First-principles data

Within r2SCAN-D4//ωB97X-D3(BJ), the gas-phase ion-pair formation e⁻ + Ta(NtBu)(NH2)2 → Ta(NH2)2⁻ + NtBu⁺ (rearranged) + e⁻ (remark: not checked against measurements) is found to have a thermodynamic threshold (T = 0 K) of 11.75 eV. (dimethylamino)trimethylsilane adsorbed on (0001) facet of wurtzite-type ZnO bearing 5.6 bridging hydroxyl (OH) groups per square nanometer (1.08 nm² cell, gas at 10 Pa) was studied in transition-state theory on optB88-vdW//r2SCAN+rVV10 (remark: not checked against measurements; includes a rearrangement of the surface; the polar slab has an unscreened field), where its base-10 logarithm of the equilibrium fractional coverage of the intact adsorbate at 250 °C, without reactions equals -7.2. A Co substitutional on Zr (CoZr) in monoclinic zirconium(IV) oxide (net spin 5 μB at charge +2 and 4 μB at charge +1) was studied in HSE06 + one-dimensional multiphonon theory (remark: the same atoms are lower as another defect; the spin is unsure; the host also self-traps holes; such values missed their lab check badly, and real capture can be far faster), where its direct multiphonon hole capture cross-section at room temperature, charge state +1 equals 9e-19 cm², its direct multiphonon hole capture cross-section at 150 K, charge state +1 equals 5.4e-20 cm², its direct multiphonon hole capture cross-section at 450 K, charge state +1 equals 3.8e-18 cm², its direct multiphonon rate coefficient for hole capture at room temperature into the defect with initial charge q = +1 equals 5.8e-12 cm³/s and its apparent activation energy E_σ for hole capture at charge +1, from the cross-section near 300 K equals 0.10 eV. The reaction SiH2(g) + CH3* → CH2(SiH3)* (insertion in a surface bond) at a surface C atom on otherwise H-covered 4H-SiC(000-1) (a neighbouring C bears H, 0.98 nm² cell) was studied in r2SCAN+rVV10, where its R(Si-C) in the transition-state geometry, new bond equals 2.37 Å, its R(Si-H) in the transition-state geometry, new bond equals 1.49 Å, its TS bond length of the C–H bond that is cleaved equals 1.71 Å and its lower bound on the magnitude of the imaginary frequency at the transition state equals 983 1/cm.